Computed values

| formula | symmetry | system | method | remark | result |
|---|---|---|---|---|---|
| W | Pm-3n | C trapped at a vacancy, the lowest of the inequivalent W sites, vacancies in equilibrium, under 1 bar each of CH4 and H2, if no compound forms | r²SCAN+rVV10 on rescaled r²SCAN geometries | not checked against measurements | log₁₀ ceq (dissolved C atoms per host atom, T = 100 °C) -58.2; log₁₀ ceq (dissolved C atoms per host atom, T = 400 °C) -29.5; log₁₀ ceq (dissolved C atoms per host atom, T = 800 °C) -16.0 |
| H transfer to the surface (Si₃H₈* → SiH₃SiH₂SiH₂* + H*) on the Si-terminated (112) slab of tetragonal MoSi₂ with a preadsorbed Cl layer of 8.1 atoms nm⁻² | - | lateral cell area: 1.24 nm² | rev-vdW-DF2 | this method missed its lab check on clean surfaces' barriers; the surface itself rearranges; the layer has a lower arrangement that the search missed; the layer rearranges into a higher form than its reference, and a lower one may exist; may include a further rebuilding of the surface | activation energy (Ea) relative to the adsorbed reactant state 1.60 eV |
| CH₃CH₂CH₂* → CH₃CH₂CH* + H* on Al/Cu-terminated η2-CuAl(001) (axes b < c < a) | - | - | harmonic transition-state theory on RPBE//rev-vdW-DF2 | the barrier may be too low, as DFT didn't follow the whole path | log10 of the forward rate coefficient in s⁻¹ at 200 °C -6.3; log10 of the forward rate coefficient in s⁻¹ at 300 °C -3.0; log10 of the forward rate coefficient in s⁻¹ at 400 °C -0.6; log10 of the site-normalized backward rate constant in s⁻¹ at unit coverages, 300 °C 2.0 |
| hydroxyl-covered monoclinic HfO₂(1̄11) with OH densities of 2.3 nm⁻² (terminal) and 2.3 nm⁻² (bridging) | - | surface O atom (bonded to Hf, and to Hf of the adsorbate; accepting an H bond from O; 0.1 Å above the adsorbate-free surface's top heavy atom) beside the adsorbed product of the step O-Hf(OtBu)3* + H2O → O-Hf(OH)(OtBu)2* + tBuOH (earlier: Hf(OtBu)4 binds at O-H and loses OtBu as tBuOH), at a coverage of 0.76/nm² | r²SCAN+rVV10 | the product may have lower forms | O–Hf bond length 2.04 angstrom; substrate–adsorbate bond distance d(O–Hf) 1.91 angstrom; accepted H-bond length (H···acceptor, O donor) 2.06 angstrom |
| β-Si3N4(0001) with 6.0 OH and 6.0 NH per nm² | - | N atom (in C12H33N4Zr; bonded to H, 2 C and Zr; donating an H bond to O) of reacted Zr(NEtMe)4 (turned into C12H33N4Zr (with H from the slab, on O)), coverage 0.67 per nm² | HSE06 ΔSCF on r²SCAN+rVV10 geometries | its lab check passed, but had no case like this; the surface is metastable, as it has a lower form; other products may be lower | N 1s BE (vs. E_vac of the adsorbate-free surface, one-point calibration to experiment) 405.56 eV; ΔBE(N 1s) vs. the substrate peak 2.65 eV |
| SiHCl₃* → SiCl₃* + H* on Co-precovered Co/Si-terminated CoSi(100) (20.5 Co/nm²) | - | lateral cell area: 1.17 nm² | optB88-vdW//rev-vdW-DF2 | the same calculation in rev-vdW-DF2 missed its lab check on clean surfaces' barriers; it may split as it lands; the path may rise further; only an estimate, as no saddle converged; further bonds break past the saddle | activation energy (Ea) relative to the adsorbed reactant state 0.38 eV |
| zero-bias MIM junction of FE HfO₂(111) (Pca2_1) with Ru(0001) on both sides | - | 6 cation planes thick, hcp Ru strained to fit the film, abrupt single-domain model, polarization counted from cubic fluorite, with 1/2 H added for each outermost cation at its top interface, polarized away from the top interface | HSE06 band edges on the r²SCAN+rVV10 line-up | this method missed its lab check | Φn (P pointing away from the interface) 2.69 eV; electron barrier Φe at the interface with positive bound polarization charge 2.76 eV; p-type SBH (polarization away from the interface) 3.42 eV; Φp (P pointing toward the interface) 3.35 eV |
| hydroxylated m-ZrO₂(1̄11) at a bridging OH coverage of 4.5 nm⁻² | - | C atom (bonded to H, O and C, and to O of the surface) of intact adsorbed MeCHO, at a coverage of 0.75/nm² | r²SCAN on r²SCAN+rVV10 geometries | a bond of the surface opens | ground-state q_Bader(C) 1.05 e; atoms-in-molecules (AIM) charge on C with the core vacancy present and its charge counted -0.05 e; core-hole-induced increase in the adsorbate's Bader electron count (overestimates CT) 0.58 |
| hexagonal lanthanum oxide | P3̄m1 | complex of a Hf-for-La substitution and a N-for-O substitution (Hf_La–N_O), charge +1, spin 1/2, on the O site with 6 La at a mean 2.73 Å, about C1 symmetry, nucleus: La with 6 O at 2.36 to 2.77 Å and 1 N at 2.65 Å, 2.65 Å from the atom with the most spin | r²SCAN on HSE06 geometries | this charge is never the stable one; the isotropic part lacks core polarization | isotropic hyperfine constant a_iso of ¹³⁹La 160 MHz; anisotropic HF constant b of ¹³⁹La (defined by A∥ = a + 2b) 41.7 MHz |
| monoclinic HfO₂, space group P21/c, with La on 6.25% and W on 3.12% of cation sites | - | fully relaxed, single Hf₂₉La₂WO₆₄ SQS | DFT-HSE06 | not checked against measurements | pseudocubic short-axis length 5.166 angstrom; bpc (apc ≤ bpc ≤ cpc) 5.196 angstrom; longest pseudocubic axis 5.352 angstrom |
| calcium oxide | Fm3̄m | tensile loading in the [110] direction, uniaxial stress state | DFT-r2SCAN | - | E (small strain) 197 GPa |
| SnSSe (Se-Sn-S from the bottom) on SnS₂ bilayer sliding from AbC AbC to AbC BcA stacking | - | stacking listed bottom to top, anions in uppercase, layers strained to a common in-plane lattice constant | optB86b-vdW | not checked against measurements | unit-cell parameter 3.709 angstrom; change in the electrostatic potential step (top vacuum minus bottom vacuum) -76.0 mV; reversible 2D polarisation P⊥ (half the absolute change in perpendicular dipole moment per unit area) 0.336 pC/m |
| fluorine interstitial defect in a-In-Ga-O, In/Ga = 1/1 | - | mean over 3 sites with 2 In around the defect's anion | DFT-HSE06 | a learned potential made the glass; not checked against measurements; a lower hop is often missed; one hop doesn't show how mobile it is | lowest F hopping barrier, q = -1 1.20 eV |
| borophosphosilicate glass (Si₂₈B₆P₄O₇₅, B:P:Si = 3:2:14) | - | reaction B-O + HBr → B-Br + H-O of one molecule with one B-O bond, single representative site, bond length 1.35 Å, bond angle 142° at the leaving O, nearest neighbors 3 O for the attacked B and 1 B and 1 Si for the leaving O | transition-state theory on r²SCAN+rVV10 | not checked against measurements; the glass is a bond-switching model; the highest of 2 saddles; no tunnelling or back reaction | log10 prefactor (s⁻¹, incl. ZPE term, 900 °C) 12.2 |
| MgO | Fm-3m | Cu on Mg's site, neutral, 1 unpaired electron, 1e20 defects/cm³, 300 K, relaxation-time approximation | HSE06 (partly with r²SCAN force constants) + T-matrix and Boltzmann transport | the same calculation in r2SCAN missed its lab check; leaves out scattering by the defect's spin or reorientation; from a small supercell, whose images affect the defect strongly | phonon frequency at 50% thermal conductivity accumulation 7.0 THz; MFP at the 50% point of the phonon thermal conductivity accumulation function 25 nm |
| a-InGaZnO (In:Ga:Zn = 2:1:3) | - | Zn atom (bonded to 5 O at 1.91 to 2.39 Å), undefected host, quenched structure no. 7 | LAK on r²SCAN geometries | such values missed their lab check; a learned potential made the glass | ⁶⁷Zn quadrupolar coupling constant C_Q -19.8 MHz |